Sn₆S₂SeTe₃ (C2/m) by DFT (PBEsol) → modulus of rigidity (Hill average) 30.71 GPa, Young's modulus (Voigt–Reuss–Hill average) 77.18 GPa, polycrystalline Poisson's ratio ν (Hill average) 0.257, polycrystalline longitudinal sound velocity 3.885 km/s, transverse elastic wave velocity in the polycrystal 2.223 km/s, Debye temperature (elastic) 243.4 K
Ba₇Bi₃O₂ (I4/mmm), neutral vacant Bi site (Va_Bi) (9-fold site), 24-atom simulation cell by DFT (PBEsol) → average DOS within approximately ±0.4 eV of the Fermi level 0.626 states/eV per atom
CsNaZnS₂ (C2/c) by DFT (r2SCAN) → directional harmonic mean hole mass ⟨1/mh*⟩⁻¹ 0.909 m_e
PtAg₁₅ (P-6m2) by r2SCAN+SOC → average DOS within approximately ±0.4 eV of the Fermi level 0.290 states/eV per atom
awaruite (Ni₃Fe), Pd atom occupying a Ni lattice site (Pd_Ni), site fraction 1/24 by DFT (r2SCAN) → average DOS within approximately ±0.4 eV of the Fermi level 0.610 states/eV per atom, spin polarisation near the Fermi level -57.33 %, M_tot per cell 42.05 Bohr magnetons, max. atomic spin moment ms 3.241 Bohr magnetons
ScNi₄As₂(001) (P4₂/mnm), film thickness 5.6 Å by DFT (r2SCAN) → workfunction 4.41 eV
URuB₄ (Cmmm) by HISS → calculated E_gap 0.00 eV
V5Ge (Cmmm), (100) surface, 6.2 Å film by BLYP → workfunction 3.98 eV